DFT results

DFT-r2SCAN gives N on O's site next to Si on Ga's site in InGaZnO4 in P2/m (Ga and Zn ordered in rows, charge +1, C1 symmetry, local vibrational mode: the 3rd highest of 4) (remark: its lab check passed, but had no case like this) a harmonic frequency of 785 cm^-1, a harmonic frequency with the defect's ²⁸Si replaced by ³⁰Si of 784 cm^-1 and a harmonic LVM frequency (defect nitrogen as ¹⁵N instead of ¹⁴N) of 779 cm^-1.

r2SCAN+rVV10 gives the reaction O-AlCl2* + OH → O-AlCl(OH)* + Cl (ligand's substitution by a radical; following O-H* + AlCl3 → O-AlCl2* + HCl; the grafted Al is bonded to one O and one OH of the surface) on α-cristobalite SiO2(101) surface with 4.9 single silanol groups/nm² (lateral cell size 1.63 nm²) (remark: not checked against measurements) a TS energy relative to isolated reactants of -0.89 eV and a reverse barrier from the adsorbed products of 0.16 eV.